| compound | case | method | remark | log10(A / s⁻¹) for the reaction from the adsorbed state at 250 °C | common logarithm of the forward reaction rate coefficient (per second, from the adsorbed state) at 250 °C |
|---|---|---|---|---|---|
| hydroxylated monoclinic HfO2(-111), with 2.3 terminal OH and 2.3 bridging OH per nm² | reaction BuSH → SBu* + H* (by S-H scission; BuSH = butanethiol), 1.31 nm² cell, gas at 10 Pa | transition-state theory on r²SCAN+rVV10 | this method missed its lab check on sticking probabilities; with estimated vibrations | 12.7 | 12.3 |